Computed values

| compound | system | theory | remark | result |
|---|---|---|---|---|
| low-density a-InGaZnO4 model with ρ = 5.53 g·cm⁻³ | O atom (bonded to 1 In, 1 Ga and 1 Zn; 3.12 Å from the defect) at interstitial H (charge -1; as H on metal; nearest metals In at 1.9 Å, In at 2.3 Å, Ga at 3.2 Å, In at 3.2 Å and In at 3.3 Å) | DFT (r2SCAN) | such values missed their lab check; a learned potential made the glass; usually not the lowest form at this charge | ¹⁷O quadrupole coupling C_Q (eQV_zz/h) 4.71 MHz; η_Q 0.84 |
| amorphous indium gallium zinc oxide with an atomic ratio of In:Ga:Zn = 4:2:3 | O atom (bonded to 2 In and 2 Zn at 1.97 to 2.15 Å), pristine, quenched model 6 | HSE06 on r2SCAN geometries | such values missed their lab check; a learned potential made the glass | ¹⁷O quadrupole coupling C_Q (eQV_zz/h) 1.83 MHz |
| amorphous In-Ga-Zn oxide (In:Ga:Zn = 5:1:6) | O atom (bonded to 1 In, 1 Ga and 2 Zn; 2.59 Å from the defect) at an O vacancy holding one H (charge -1; as H on metal; the missing O was bonded to 1 In, 1 Ga and 1 Zn; nearest metals In at 1.7 Å, In at 2.0 Å, In at 2.3 Å, Zn at 2.3 Å and Zn at 3.7 Å) | HSE06 on r2SCAN geometries | such values missed their lab check; a learned potential made the glass; the structure isn't a minimum in HSE06; metals trap two of the electrons, and in HSE06 such forms are almost never as stable as charge +1; the sign means little, as η is near 1 | ¹⁷O quadrupole coupling C_Q (eQV_zz/h) 2.58 MHz |
| amorphous indium gallium zinc oxide with an atomic ratio of In:Ga:Zn = 3:1:1 | O atom (bonded to 3 In and 1 Ga at 1.90 to 2.24 Å), pristine, quenched model 4 | LAK on r2SCAN geometries | such values missed their lab check; a learned potential made the glass | ¹⁷O quadrupole coupling C_Q (eQV_zz/h) -1.75 MHz |
| amorphous indium gallium zinc oxide with an atomic ratio of In:Ga:Zn = 1:3:2 | O atom (bonded to 2 Ga and 1 Zn; 2.58 Å from the defect) at an O vacancy holding two H (charge 0; as two H on metals; the missing O was bonded to 2 In, 1 Ga and 1 Zn; nearest metals In at 1.6 Å, Ga at 1.8 Å, Zn at 2.7 Å, In at 3.3 Å and Ga at 3.8 Å) | HSE06 on r2SCAN geometries | such values missed their lab check; a learned potential made the glass; the structure isn't a minimum in HSE06; includes a lasting rearrangement of the glass | ¹⁷O quadrupole coupling C_Q (eQV_zz/h) 5.07 MHz |
| amorphous indium gallium zinc oxide with an atomic ratio of In:Ga:Zn = 5:1:3 | O atom (bonded to 2 In, 1 Ga and 1 Zn; 3.76 Å from the defect) at interstitial H (charge -1; as H on metal; nearest metals In at 1.8 Å, Zn at 1.9 Å, In at 2.3 Å, Ga at 2.5 Å and Zn at 3.4 Å) | HSE06 on r2SCAN geometries | such values missed their lab check; a learned potential made the glass; usually not the lowest form at this charge | ¹⁷O quadrupole coupling C_Q (eQV_zz/h) 1.65 MHz |
| amorphous indium gallium zinc oxide with an atomic ratio of In:Ga:Zn = 2:1:1 | O atom (bonded to 2 In and 1 Ga at 1.83 to 2.10 Å), pristine, quenched model 7 | DFT (r2SCAN) | such values missed their lab check; a learned potential made the glass | ¹⁷O quadrupole coupling C_Q (eQV_zz/h) 4.64 MHz; η_Q 0.45 |